Computed values

TmGaO₃ [P6₃cm, No. 185] by DFT-r2SCAN => density 8.05 g/cc, energy above the convex hull of competing phases 14 meV atom⁻¹
Cd₂(SO₄)(OH)₂ [C2/c, No. 15] by DFT-r2SCAN => net spin moment 0.0 μ_B/atom
Cs3MgBrCl4 [I4/mcm], gap: HSE06, wavelength: 589, thickness: 500 by r2SCAN+rVV10 with independent particles and HSE06's gap, where absorption reaches 1 per μm => absorption onset (α = 1 μm⁻¹) 5.77 eV
Zn2NBr [Pna21], (011) surface, another cut by r2SCAN+rVV10 => γ_surf 0.8 J/m2
TiGeSb [Pnma], compare: structure by PBEsol against the same structure => PBEsol energy relative to the lower-energy structure in its trial report 43 meV atom⁻¹
ZnTe doped to 10^17.25 cm⁻³ with copper and grown at 800 °C with the anion chemical potential a fraction 1 of the way from the anion-poor to the anion-rich limit by our DFT code (r2SCAN) => log₁₀ of the valence-band hole concentration in cm⁻³ 19.04, decimal logarithm of the compensation charge density in cm⁻³ 13.13, log₁₀ solid solubility (cm⁻³) 20.49, supersaturation expressed as a chemical potential difference -1.08 eV
Sr in Ga30In6N36 by VASP (HSE06 on PBE+U geometries) => transition level referenced to the VBM 0.9370 eV, hole capture barrier 0.107 eV, log10 of the capture coefficient for holes -7.01 cm³/s, radiative capture coefficient for electrons 0.0539 10⁻¹³ cm³/s
Cd₂PCl₂ [P2₁/c, No. 14] by DFT-r2SCAN => net spin moment 0.0 μ_B/atom